At the harmonic transition-state theory on RPBE//rev-vdW-DF2 level, COOH(ads) → CO2(ads) + H(ads) on the Cu(111) surface shows a log10(k_1/s⁻¹), forward step, T = 200 °C of 1.8, a log10(k_1/s⁻¹), forward step, T = 300 °C of 3.8, a log10(k_1/s⁻¹), forward step, T = 400 °C of 5.3 and a log₁₀(k_−1/s⁻¹), reverse step, per site with θ = 1 for each reacting adsorbate, T = 300 °C of -6.7. According to r2SCAN meta-GGA, interstitial B in zinc-blende SiGe in F-43m (an ordered alloy, charge -1, Cs symmetry) (remark: the defect has a further local mode, which wasn't calculated; may depend on the cell's size and k-points) has an interatomic distance d_B–Si from the defect B, averaged over 3 adjacent Si atoms of 2.038 Å and a total spin magnetic moment of 0 μ_B.